DFT results

crystal  symmetry  functional  remark  volume [Å³ per atom]
In1 Pd2 Pu2  P4/mbm, No. 127  PBEsol+D3(BJ)  not the ground state  20.4